PBE+D3(BJ) predicts that a (001) film of LiBr (about 14 Å thick, with Na for the outermost Li) has a calculated minimum direct band gap of 4.718 eV. GW (G0W0 from PBE) predicts that Li4AlGa3C4 (P-43m, cubic) has a calculated band gap Eg of 1.58 eV. MACE-MPA-0 (machine-learned potential) predicts that HgGaAlO4 (R3m, rhombohedral) has a V/N of 11.8 Å³/atom. PBEsol predicts that VW2Si3Ge3 (Cm, monoclinic) has a V/N of 13.9 Å³/atom. PW91 predicts that the (100) surface of In3PAs2 (Imm2) (8.5 Å film) has an ionisation energy of 4.95 eV. PBEsol gives the (010) surface of Ti2VCN2 (Immm) (4.2 Å film) an average nearest-neighbour interatomic distance of 2.001 Å, a film thickness t from the outermost nuclear positions of 2.283 Å and a shortest nearest-neighbor distance of 1.963 Å. LDA predicts that Ni2GeSi (Pmc21, orthorhombic) has a cell parameter a of 3.397 Å, a b-axis lattice constant of 5.587 Å, a lattice constant c of 5.138 Å, a ρ_calc of 7.427 g/cm³, an average nearest-neighbour interatomic distance of 2.272 Å and a shortest nearest-neighbor distance of 2.250 Å. r2SCAN gives AlB2N3 (Cc) a shortest nearest-neighbor distance of 1.431 Å. r2SCAN+D3(BJ) predicts that SnPtS2Se2 (P3m1) has a calculated largest Eg near the Fermi energy of 0.603 eV and a calculated HOMO-LUMO energy gap ΔEHL of 0.603 eV. PBE+D3(BJ) predicts that neutral V_Ga in wurtzite gallium(III) nitride (P63mc, hexagonal) (calculated in a cell of 36 atoms) (remark: doubtful) has a net spin magnetisation per cell of 3 μ_B. PET-OMat-S (machine-learned potential) predicts that Sc3AlGaN5 (Imm2, orthorhombic) (remark: doubtful: the cell and its end members may not have kept one structure) has an energy of mixing ΔE_mix (reference states: Sc3Al2N5 and Sc3Ga2N5, both in space group Immm) of 3.421 meV atom⁻¹. r2SCAN gives Bi substituting for Mg (next to 4 S) in Cd2Mg2S3Se (Pmm2) (12.5% Bi) (remark: doubtful) a calculated largest Eg near the Fermi energy of 2.095 eV. LDA predicts that a nanosheet of vanadium disulfide (P-3m1, trigonal) (layer count 1) has an electronic density of states near the Fermi level (within about 0.2 eV) of 0.787 states/eV per atom. PBE gives a (110) slab of CuAu-type NaBi (film thickness 4.9 Å) a calculated band gap Eg of 0.00 eV. Experiment gives bulk NaBi (L1_0, P4/mmm) a band gap of 0 eV (a metal, no gap). PBE predicts that a (010) slab of BaAg2TiSe4 (I222, orthorhombic) (film thickness 11.2 Å) has an ionisation energy of 5.51 eV. PBE+D3 predicts that a (100) slab of θ-aluminum oxide (film thickness 11.5 Å) has an ionisation energy of 7.08 eV. PBE0@PBE predicts that a sheet of Si3H (with F for the outermost H) has an electron affinity (EA) of 5.09 eV. LDA gives Al_Ni (site 2 of 2) in IrPtNi2Si4 (Pm, monoclinic) (sublattice concentration 1/8) (remark: doubtful: it includes the strain energy of another functional's geometry) an energy of substitution of 1.61 eV. PET-OMat-S (machine-learned potential) predicts that a (100) slab of LiSnSb (Cmc21, orthorhombic) (film thickness 6.4 Å) has a specific surface energy of 0.29 J/m². LDA predicts that a nanosheet of MoSeTe (P3m1, trigonal) (3L) (remark: doubtful) has an ionisation energy of 5.17 eV. PBEsol gives a (001) slab of beta-diantimony tetroxide (C2/c, monoclinic) (film thickness 6.5 Å) an average nearest-neighbour interatomic distance of 1.949 Å, a film thickness t from the outermost nuclear positions of 6.576 Å and a shortest nearest-neighbor distance of 1.930 Å. PBEsol gives MgZnSi2O6 (Cm) an E_form of -2.57 eV per atom. PBEsol gives neutral V_Te (site 2 of 2) in WMoS3Te (P3m1, trigonal) (36-atom simulation cell, with respect to the elemental phases) (remark: doubtful: it includes the strain energy of another functional's geometry) a defect formation energy of 1.55 eV. PBE gives a (100) slab of MgZnF4 (Cmmm, orthorhombic) (film thickness 13.4 Å) a calculated band gap Eg of 4.28 eV. PBEsol predicts that neutral Vac_Ta in Ta2V3Mn (R-3m, rhombohedral) (calculated in a cell of 24 atoms) has an electronic density of states near the Fermi level (within about 0.4 eV) of 0.908 states/eV per atom. LDA predicts that a nanosheet of bulk Janus 3R-MoSSe (layer count 1) (remark: doubtful) has an electron affinity (EA) of 4.01 eV. PBEsol gives Ti3Rh5 (Pbam, orthorhombic) an electronic density of states near the Fermi level (within about 0.4 eV) of 0.537 states/eV per atom. PBE gives Sr_La in perovskite lanthanum scandate (sublattice concentration 1/8) (remark: doubtful: it includes the strain energy of another functional's geometry) an energy of substitution of 3.42 eV. PBEsol predicts that a (101) slab of ThCr2Si2-type BaRh2As2 (film thickness 7.7 Å) has a specific surface energy of 0.88 J/m². PBE gives As_S in wurtzite cadmium sulphide (P63mc, hexagonal) (sublattice concentration 1/18) (remark: doubtful) an energy of substitution of 2.30 eV. revPBE predicts that Zn2SeS (P-4m2) (remark: doubtful: it includes the strain energy of another functional's geometry) has an energy of mixing ΔE_mix (reference states: ZnS and ZnSe, both in space group F-43m) of 10.21 meV atom⁻¹. r2SCAN predicts that InAlO3 (R3m, rhombohedral) has a calculated band gap Eg of 2.88 eV.